Computed values

| Crystal | Case | Theory | Remark | Result |
|---|---|---|---|---|
| CH$_{3}$CH(CH$_{2}$)CH$_{3}$_ads → CH$_{3}$C(CH$_{2}$)CH$_{3}$_ads + H_ads on aluminum-terminated Al$_{3}$Ti(110) | - | optB88-vdW//rev-vdW-DF2 | the same calculation in rev-vdW-DF2 missed its lab check | E$_{a}$ from the adsorbed reactant 0.99 eV |
| transfer of the acetylacetonate ligand from adsorbed Al(acac)I to the Al/Ni-terminated NiAl(110) surface to give adsorbed AlI | acac: acetylacetonate | optB88-vdW//rev-vdW-DF2 | the same calculation in rev-vdW-DF2 missed its lab check | E$_{a}$ from the adsorbed reactant 1.07 eV |
| reaction Mo((CH3)3CN)(NH2)* → Mo((CH3)3CNH)(NH)* on Mo/N-terminated β-Mo2N(001) | - | RPBE//rev-vdW-DF2 | the program warned about an electronic state; a much lower path may exist | E$_{a}$ from the adsorbed reactant 2.63 eV |
| loss of one H atom from adsorbed C$_{2}$H$_{2}$ to the Ir(111) surface, leaving CHC* and H* | - | optB88-vdW//rev-vdW-DF2 | the same calculation in rev-vdW-DF2 missed its lab check | E$_{a}$ from the adsorbed reactant 1.44 eV; E$_{TS}$ relative to the gas-phase reactant -1.45 eV |
| *HCO → *CH + *O on the Co/Si-terminated CoSi$_{2}$(110) facet | - | r2SCAN+rVV10//rev-vdW-DF2 | the same calculation in rev-vdW-DF2 missed its lab check | E$_{a}$ from the adsorbed reactant 0.47 eV |
| the reaction cyclo[CH(CH(CH3)2)CH2CH2CH(CH3)CH2CH2]* → cyclo[C(CH(CH3)2)CH2CH2CH(CH3)CH2CH2]* + H* on Ru(0001) | - | optB88-vdW//rev-vdW-DF2 | the same calculation in rev-vdW-DF2 missed its lab check | E$_{a}$ from the adsorbed reactant 1.10 eV; E$_{TS}$ relative to the gas-phase reactant -0.13 eV |
| reaction Hf(N(CH3)2)2N* → Hf(N(CH3)2)N* + N(CH3)2* on Hf/N-terminated HfN(100) | - | RPBE//rev-vdW-DF2 | the saddle has no imaginary mode on a rigid slab; the program warned about an electronic state | E$_{a}$ from the adsorbed reactant 1.41 eV |
| loss of one H atom from adsorbed MoHOCl$_{3}$ to the Mo(110) surface, leaving MoOCl$_{3}$* and H* | - | r2SCAN+rVV10//rev-vdW-DF2 | the same calculation in rev-vdW-DF2 missed its lab check; only an estimate, as no saddle converged | E$_{a}$ from the adsorbed reactant 0.48 eV |
| *AlH$_{2}$Cl → *AlHCl + *H on the Al/Rh-terminated RhAl(110) facet | - | r2SCAN+rVV10//rev-vdW-DF2 | the same calculation in rev-vdW-DF2 missed its lab check; an earlier saddle may be higher | E$_{a}$ from the adsorbed reactant 0.02 eV; E$_{TS}$ relative to the gas-phase reactant -3.61 eV |
| dissociation step SiH$_{3}$SiH(a) → SiH$_{3}$(a) + SiH(a) on the Si-terminated C49-TiSi$_{2}$(021) slab (bulk cell with a < c < b) | - | RPBE//rev-vdW-DF2 | - | E$_{a}$ from the adsorbed reactant 0.40 eV |
| elementary step H$_{2}$* → 2H* on Rh(111) with an O precoverage of 11.9 × 10¹⁴ atoms/cm² | simulation cell of 1.01 nm² in the surface plane | RPBE//rev-vdW-DF2 | the reactant is unbound in this method, so this means little | E$_{a}$ from the adsorbed reactant 0.21 eV |
| loss of one H atom from adsorbed CH$_{3}$C(C)(CH$_{3}$)NH$_{2}$ to the Co(0001) surface, leaving CH$_{3}$C(C)(CH$_{2}$)NH$_{2}$* and H* | - | RPBE//rev-vdW-DF2 | the barrier may be too low, as DFT didn't follow the whole path | E$_{a}$ from the adsorbed reactant 1.43 eV |
| the reaction SiClF3* → SiClF2* + F* on Si-terminated hexagonal MoSi2(10-11) | - | rev-vdW-DF2 | this method missed its lab check | E$_{a}$ from the adsorbed reactant 0.92 eV; E$_{TS}$ relative to the gas-phase reactant 0.64 eV |
| *Ti(NH)Cl → *Ti(NH) + *Cl on the N/Ti-terminated TiN(100) facet | - | optB88-vdW//rev-vdW-DF2 | the same calculation in rev-vdW-DF2 missed its lab check | E$_{a}$ from the adsorbed reactant 1.45 eV |
| Al(C2H5)Cl2* → AlCl2* + C2H5* reaction on aluminum-terminated γ-TiAl(110) | - | rev-vdW-DF2 | this method missed its lab check; only an estimate, as no saddle converged | E$_{a}$ from the adsorbed reactant 0.35 eV; E$_{TS}$ relative to the gas-phase reactant -1.45 eV |
| reaction CH$_{4}$* → CH$_{3}$* + H* on Ru/Si-terminated CsCl-type RuSi(110) | - | optB88-vdW//rev-vdW-DF2 | the same calculation in rev-vdW-DF2 missed its lab check | E$_{a}$ from the adsorbed reactant 1.11 eV; E$_{TS}$ relative to the gas-phase reactant 0.95 eV |